| compound | case | functional | remark | initial-state In 1s core-level binding energy shift relative to the In average in the defect-free film [eV] | In 1s binding energy shift without final-state effects, relative to the same atom in the absence of the defect [eV] |
|---|---|---|---|---|---|
| In-Ga-Zn oxide (amorphous, 4:1:1 metal atomic ratio) | In atom (bonded to 6 O; 3.27 Å from the defect) at interstitial H (charge +1; as a hydroxyl; nearest metals Ga at 2.5 Å, In at 2.5 Å, In at 2.5 Å, Zn at 2.7 Å and In at 3.3 Å) | DFT (r2SCAN) | not checked against measurements; a learned potential made the glass; without the cell's charged background, about 0.2 eV higher per unit of positive charge; with the core hole its sign may differ | -0.27 | 0.15 |
| amorphous InGaZnO4 | In atom (bonded to 6 O; 3.76 Å from the defect) at interstitial H (charge -1; as a hydroxyl; nearest metals In at 2.6 Å, Zn at 2.6 Å, Ga at 2.7 Å, Ga at 2.8 Å and In at 3.0 Å) | DFT (r2SCAN) | not checked against measurements; a learned potential made the glass; metals trap two of the electrons, and in HSE06 such forms are almost never as stable as charge +1; includes a lasting rearrangement of the glass; without the cell's charged background, about 0.2 eV higher per unit of positive charge; with the core hole its sign may differ | -0.24 | -0.03 |
| In-Ga-Zn oxide (amorphous, 10:1:1 metal atomic ratio) | In atom (neighbours O at 2.01, 2.04 and 2.07 Å; H at 1.77 Å; nearest metal Ga at 3.32 Å; 1.77 Å from the defect) at an O vacancy holding two H (charge +2; as one H on metal and a hydroxyl; the missing O was bonded to 3 In; nearest metals In at 1.8 Å, In at 2.3 Å, In at 2.3 Å, In at 3.2 Å and In at 3.6 Å) | DFT (r2SCAN) | not checked against measurements; a learned potential made the glass; without the cell's charged background, about 0.2 eV higher per unit of positive charge; with the core hole its sign may differ | 0.74 | 0.64 |
| a-InGaO (In:Ga = 3:1) | In atom (bonded to 6 O; 3.81 Å from the defect) at an O vacancy (charge +2; the missing O was bonded to 3 In and 1 Ga; nearest metals In at 2.4 Å, In at 2.4 Å, In at 2.7 Å, Ga at 3.0 Å and Ga at 3.5 Å) | DFT (r2SCAN) | not checked against measurements; a learned potential made the glass; includes a lasting rearrangement of the glass; without the cell's charged background, about 0.2 eV higher per unit of positive charge; with the core hole its sign may differ | -0.43 | -0.24 |
| In-Ga-Zn oxide (amorphous, 2:1:2 metal atomic ratio) | In atom (bonded to 6 O; 3.27 Å from the defect) at interstitial H (charge -1; as H on metal; nearest metals In at 1.8 Å, In at 2.0 Å, In at 3.0 Å, Ga at 3.0 Å and Zn at 3.2 Å) | DFT (r2SCAN) | not checked against measurements; a learned potential made the glass; usually not the lowest form at this charge; without the cell's charged background, about 0.2 eV higher per unit of positive charge; with the core hole its sign may differ | 0.04 | -0.05 |
| a-InZnO (In:Zn = 1:1) | In atom (bonded to 5 O; 3.33 Å from the defect) at interstitial H (charge +1; as a hydroxyl; nearest metals Zn at 2.5 Å, Zn at 2.5 Å, In at 2.8 Å, In at 2.9 Å and In at 3.1 Å) | DFT (r2SCAN) | not checked against measurements; a learned potential made the glass; without the cell's charged background, about 0.2 eV higher per unit of positive charge; with the core hole its sign may differ | 0.18 | -0.02 |
| In-Ga-Zn oxide (amorphous, 1:1:2 metal atomic ratio) | In atom (bonded to 5 O; 3.43 Å from the defect) at interstitial H (charge +1; as a hydroxyl; nearest metals Zn at 2.4 Å, Zn at 2.6 Å, Zn at 2.9 Å, In at 2.9 Å and In at 3.4 Å) | DFT (r2SCAN) | not checked against measurements; a learned potential made the glass; without the cell's charged background, about 0.2 eV higher per unit of positive charge; with the core hole its sign may differ | 0.19 | 0.09 |
| amorphous In2O3 | In atom (bonded to 5 O; 3.19 Å from the defect) at interstitial H (charge -1; as H on metal; nearest metals In at 1.9 Å, In at 2.0 Å, In at 2.9 Å, In at 3.0 Å and In at 3.2 Å) | DFT (r2SCAN) | not checked against measurements; a learned potential made the glass; usually not the lowest form at this charge; without the cell's charged background, about 0.2 eV higher per unit of positive charge; with the core hole its sign may differ | -0.12 | 0.12 |